{"formula": "InAl7N8", "sg": "Cm", "case": "Ir on Al's site, an ordered alloy, on the 4b site with 4 N neighbours at a mean 1.90 Å", "xc": "r²SCAN", "remark": "this charge state isn't settled", "distance from the Ir atom to its nearest neighbour, N (charge -1) [Å]": 2.11, "displacement of the Ir atom from the lattice site (charge -1) [Å]": 0.22, "distance from the Ir atom to its nearest neighbour, N (charge -2) [Å]": 1.99, "displacement of the Ir atom from the lattice site (charge -2) [Å]": 0.65}